DFT (r2SCAN) run on W₅Mo₄ (I4/mmm) finished: elastic constant (C11) = 528 GPa, elastic constant (C12) = 184 GPa, elastic constant (C13) = 185 GPa, elastic constant (C33) = 530 GPa, elastic constant (C44) = 131 GPa, elastic constant (C66) = 132 GPa
DFT (r2SCAN) run on CaMg₂Rh₂ (P4/mbm) finished: mean Bader basin volume (Ca) = 13.8 Å³, mean Bader basin volume (Mg) = 5.9 Å³, mean Bader basin volume (Rh) = 31.4 Å³
r2SCAN+rVV10 run on CsAgPaTe₄ (P2₁/m) finished: nearest neighbours (Ag–Te) = 2.67 Å, nearest neighbours (Pa–Te) = 2.98 Å, nearest neighbours (Cs–Te) = 3.72 Å
DFT (r2SCAN) run on MgPd4Ga2 (Cc) finished: electrons per atom (filled shells, Pd 4d) = 9.4, band centre from the Fermi level (filled shells, Pd 4d) = -3.16 eV, electrons per atom (filled shells, Ga 4s) = 1.2, band centre from the Fermi level (filled shells, Ga 4s) = -7.08 eV, electrons per atom (filled shells, Ga 4p) = 2.2, band centre from the Fermi level (filled shells, Ga 4p) = -3.69 eV
DFT (r2SCAN) run on ZrTi₅Mn₄ (P4/mmm) finished: log moment slope with log volume = 5.83, hydrostatic bulk modulus = 94.1 GPa
DFT (r2SCAN) run on YRhGa5 (P4/mmm) finished: nearest neighbours (Rh–Ga) = 2.53 Å, nearest neighbours (Ga–Ga) = 2.67 Å, nearest neighbours (Y–Ga) = 2.99 Å
DFT (r2SCAN) run on Sc₆Pt₅In (Cmmm) finished: states at Fermi level with spin-orbit coupling = 0.52 per eV per atom
DFT (r2SCAN) run on AmCm₃V₄O₁₆ (C222) finished: electron mass (along a) = 22 m_e
r2SCAN+rVV10 run on CaBi₄ (C2/c) finished: volume = 32 Å³/atom
DFT (r2SCAN) run on Mg₂RhAl (P4mm) finished: nearest neighbours (Rh–Al) = 2.50 Å, nearest neighbours (Mg–Rh) = 2.77 Å, nearest neighbours (Mg–Al) = 2.86 Å
r2SCAN shifted to the HSE06 gap run on CsPrMo₂O₈ (Pccm) finished: refractive index at long wavelengths = 1.94, electronic permittivity = 3.76, refractive index at 589 nm = 1.98, birefringence at long wavelengths = 0.032, birefringence at 589 nm = 0.034, Abbe number = 31
r2SCAN+rVV10 run on C₁₃H₁₀ClN₃OS (P1̄) finished: nearest neighbours (H–N) = 1.02 Å, nearest neighbours (C–H) = 1.08 Å, nearest neighbours (C–O) = 1.23 Å, nearest neighbours (C–N) = 1.33 Å, nearest neighbours (C–C) = 1.38 Å, nearest neighbours (C–S) = 1.67 Å